When H2 Hf1 (I4/mmm) (fixed TiH$_{2}$ cell) is calculated with DFT-PBEsol (remark: without LO-TO splitting), the highest phonon wavenumber at q = 0 (without LO–TO splitting) is 1622 cm^-1.
When Ba1 Hf1 O6 Sr1 Ti1 (P4/nmm) ((001) plane strained biaxially by -0.75%) is calculated with DFT-PBE, the E$_{strain}$ is 1.685 meV per atom and the average in-plane stress (tensile positive) is -2.686 GPa.
When InMnO3 (P63/mmc) (-2.4% biaxial strain in the (0001) plane) is calculated with PBE+U (remark: not the ground state), the net magnetization is 0.80 μB/atom.
When Mo2 Re1 S8 Ta1 (P2/m) (under 4.5 GPa) is calculated with r2SCAN+D3(BJ), the average volume per atom is 16.8 Å^3/atom.
When SnSi3Ge4 (Amm2) (at 3 GPa) is calculated with DFT-PBE, the unit-cell parameter a is 4.009 angstrom, the b is 8.041 angstrom, the cell length c is 11.36 angstrom, the density ρ is 4.475 g cm⁻³, the average nearest-neighbor distance is 2.424 angstrom and the minimum first-shell coordination distance d$_{min}$ of Ge is 2.378 angstrom.
We ran PET-OMat-S (machine-learned potential) on Cl4 Na2 Ni1 (I4$_{1}$/amd) ((001) plane strained biaxially by +4.5%) and found that its average volume per atom is 24.5 Å^3/atom.
When Ge1 Si10 Sn1 (Cm) ((100) plane strained biaxially by -3%) is calculated with DFT-PBE (remark: doubtful: the gap is so narrow that the bands may be inverted), the electron effective mass m* is 0.34 m_0.
When Mo2Mn2Ni4P3 (Pmmn) is calculated with DFT-PBE, the average volume per atom is 12.0 Å^3/atom.